We ran ωB97M-V/SMD//B3LYP-D4 with no outer waters and a literature proton hydration energy on the aqueous equilibrium [TaO(OH)3(H2O)2] + Br⁻ + H⁺ ⇌ [TaBr(OH)4(H2O)] + H2O (remark: not checked against measurements, and ωB97M-V/SMD's mean absolute error on binding constants is 8.1 log units) and found that its decadic logarithm of K_eq at 25 °C is 3.5 and its standard reaction Gibbs energy at 25 °C is -20.0 kJ/mol.
When the aqueous equilibrium [Hf(OH)4(H2O)2] + HSO3⁻ + H⁺ ⇌ [Hf(SO3)(OH)2(H2O)3] + H2O (ligand, in any protonation state: sulfite) is calculated with r2SCAN-D4/SMD//B3LYP-D4 with 12 explicit outer waters (remark: not checked against measurements, and ωB97M-V/SMD's mean absolute error on binding constants is 1.8 log units), the decadic logarithm of K_eq at 25 °C is 7.0.